Computed values

Crystal	Symmetry	Functional	Shear modulus (Hill average) [GPa]	Young's modulus (Hill average) [GPa]	Elastic constant C11 [GPa]	Elastic constant C12 [GPa]	Elastic constant C13 [GPa]
delafossite CuGaO2	R-3m	r²SCAN	66.58	177.2	261.1	92.30	106.5